A C atom (in C5H7HfO2; bonded to H, 2 C and Hf; one of 5 alike) of the adsorbed product of the step O-Hf(C5H5)(NMe2)(OH)* + H2O → O-Hf(C5H5)(OH)2* + HNMe2 (earlier: HfCp(NMe2)3 binds at O-H and loses NMe2 as HNMe2, then H2O replaces the grafted group's NMe2 with OH, releasing HNMe2) on α-cristobalite SiO2(101) with 4.9 single silanols per nm² (coverage 0.61 per nm²) was studied in r2SCAN ΔSCF on r2SCAN+rVV10 geometries (remark: its lab check passed, but had no case like this; the product may have lower forms), where its C 1s XPS peak position on a binding-energy scale zeroed at the adsorbate-free surface's vacuum level and calibrated with one measured line equals 290.51 eV.